{"compound": "otherwise Cl-terminated Si(001)-(2×1)", "system": "reaction AlCl3(g) → AlCl2* + Cl* (dissociative adsorption) at the two atoms of one dimer (bare Si and bare Si), 2.36 nm² supercell", "method": "rev-vdW-DF2//r2SCAN+rVV10", "remark": "not checked against measurements", "adsorption energy before reaction (negative if bound) [eV]": -1.84, "reaction energy (from the separated reactants to the product) [eV]": -1.84}
{"compound": "(101) surface of α-cristobalite SiO2 with 4.9 F/nm²", "system": "ligand transfer F* + SiCl4 → Cl* + SiFCl3, which hands Cl to a top Si atom (originally bonded to 3 O and 1 F), 1.63 nm² surface cell", "method": "HSE06-D3(BJ)//r2SCAN+rVV10", "remark": "not checked against measurements", "adsorption energy before reaction (negative if bound) [eV]": -0.42, "reaction energy (from the separated reactants to the separated products) [eV]": -0.02, "reaction energy (from the separated reactants to the adsorbed products, before desorption) [eV]": -0.46, "desorption energy of the gaseous product [eV]": 0.44}
{"compound": "bare wurtzite ZnO(10-10)", "system": "ligand transfer O* + Htfac → O-H* + tfac* (tfac = trifluoroacetylacetonate), which hands tfac to a top Zn atom (originally bonded to 3 O), 1.34 nm² cell", "method": "HSE06-D3(BJ)//r2SCAN+rVV10", "remark": "not checked against measurements", "adsorption energy before reaction (negative if bound) [eV]": -1.27, "reaction energy (from the separated reactants to the product) [eV]": -2.04, "reaction energy (from the separated reactants to the product, in the surface's lowest form found) [eV]": -2.36}
{"compound": "otherwise H-terminated 4H-SiC(000-1) with bilayer steps", "system": "reaction H2(g) + Cl* → H* + HCl(g) (exchange with a surface group; the two bonds swap partners) at a surface Si atom at a step's edge, next to an H-covered Si atom, in-plane cell area 2.62 nm²", "method": "RPBE//r2SCAN+rVV10", "remark": "not checked against measurements", "adsorption energy before reaction (negative if bound) [eV]": 0.01, "reaction energy (from the separated reactants to the separated products) [eV]": 0.66, "reaction energy (from the separated reactants to the adsorbed products, before desorption) [eV]": 0.63, "desorption energy of the gaseous product [eV]": 0.03}
{"compound": "otherwise H-covered Si0.5Ge0.5(001)-2×1, strained to the lattice of Si (−2.0%)", "system": "reaction SiHCl3(g) → SiHCl2* + Cl* (dissociative adsorption) at the two atoms of one dimer (bare Ge and bare Ge), 2.36 nm² cell", "method": "HSE06-D3(BJ)//r2SCAN+rVV10", "remark": "not checked against measurements; one random arrangement of the alloy", "adsorption energy before reaction (negative if bound) [eV]": -0.62, "reaction energy (from the separated reactants to the product) [eV]": -1.86}
{"compound": "bare Mo(110)", "system": "reaction SiH3(NiPr2) → SiH3* + NiPr2* (dissociative adsorption), 1.12 nm² cell", "method": "r2SCAN+rVV10", "remark": "not checked against measurements", "adsorption energy before reaction (negative if bound) [eV]": -3.18, "reaction energy (from the separated reactants to the product) [eV]": -3.34, "reaction energy (from the separated reactants to the product, at the best site found) [eV]": -3.75}
{"compound": "Ge(110) surface covered with adsorbed hydrogen", "system": "reaction BCl3(g) + H* → BCl2* + HCl(g) (exchange with a surface group; the two bonds swap partners) at a surface Ge atom, 1.36 nm² surface cell", "method": "rev-vdW-DF2//r2SCAN+rVV10", "remark": "not checked against measurements", "adsorption energy before reaction (negative if bound) [eV]": -0.27, "reaction energy (from the separated reactants to the separated products) [eV]": 0.69, "reaction energy (from the separated reactants to the adsorbed products, before desorption) [eV]": 0.56, "desorption energy of the gaseous product [eV]": 0.14}
{"compound": "clean m-ZrO2(-111)", "system": "ligand transfer O* + Hacnac → O-H* + acnac* (acnac = 4-iminopent-2-en-2-olate), which hands acnac to a top Zr atom (originally bonded to 6 O), 1.33 nm² surface cell", "method": "rev-vdW-DF2//r2SCAN+rVV10", "remark": "not checked against measurements", "adsorption energy before reaction (negative if bound) [eV]": -1.80, "reaction energy (from the separated reactants to the product) [eV]": -1.71, "reaction energy (from the separated reactants to the product, in the surface's lowest form found) [eV]": -1.97}